Calculated properties

InGaZnO₄ in a low-density amorphous state at 5.24 g/cm³, O atom (bonded to 2 Ga and 1 Zn; to 1 In and 2 Ga without the defect; 1.95 Å from the defect) at an O vacancy (charge +2; the missing O was bonded to 2 Ga and 1 Zn; nearest metals Zn at 1.7 Å, Ga at 2.6 Å, Ga at 2.8 Å, Ga at 3.6 Å and Ga at 3.7 Å)
functional: LAK on r²SCAN geometries
remark: such values missed their lab check; a learned potential made the glass; includes a lasting rearrangement of the glass
¹⁷O quadrupole coupling C_Q (eQV_zz/h): 5.65 MHz